DFT results

formula, space group, case, theory, remark, result
Cu2HgGeSeTe3, Cm, -, SevenNet-0 (machine-learned potential), -, cell volume per atom 28.3 Å^3/atom
intermetallic In2LaPt, #63, -, HSE06, -, formation energy per atom -0.93 eV atom⁻¹
iron tantalum niobium oxide FeTaNbO6, #8, 120° spin spiral, PBEsol, -, largest single-site spin moment (m_max) 3.530 Bohr magnetons; ΔE vs. the FM-start solution 10.43 meV per Fe atom
intermetallic AgCu, #123, -, EAM (force field), without LO-TO splitting, highest phonon wavenumber at q = 0 (without LO–TO splitting) 208 cm^-1
ordered Hf2Mo0.5W0.5Pb, #123, "(100) biaxial strain, ε = +1%", PBEsol, -, "near-Fermi-level density of states (DOS, window half-width ≈ 0.2 eV) 0.530 states/eV per atom; half-trace of the in-plane stress tensor (compression negative) 1.364 GPa"
ordered WSe1.2Te0.8, #164, lattice parameters set to Pt5Se6Te4 values, rVV10, -, B_0 43 GPa
intermetallic Lu3Ru2Zn4, #12, lattice parameters set to La3Ru2Zn4 values, HSE06, -, calculated band-gap energy 0.00 eV
intermetallic Ag7Al, #225, -, SG4, -, formation energy per atom -0.05 eV atom⁻¹
intermetallic Nb3V3RhGa, #146, -, r2SCAN, -, formation energy per atom -0.26 eV atom⁻¹
GdY3Ga4O12, Pm, -, HISS, -, conduction-band effective mass 0.46 mₑ
ZrSn3Se8, P-3m1, +3.38% shear strain between [11-20] and [0001], r2SCAN+D3(BJ), -, E_strained − E_unstrained 0.858 meV atom⁻¹; shear stress 0.308 GPa
technetium silver fluoride TcAgF6, #148, -, WC, "doubtful: the average over energy may be far from the value at the Fermi level itself, and can even change the other way", "near-Fermi-level density of states (DOS, window half-width ≈ 0.2 eV) 1.703 states/eV per atom"